r2SCAN+rVV10 run on h-BN, Gd dopant on a B site finished: unpaired electrons outside 4f shells (charge +1) = 1, unpaired electrons outside 4f shells (charge 0) = 0.0, unpaired electrons outside 4f shells (charge -1) = 1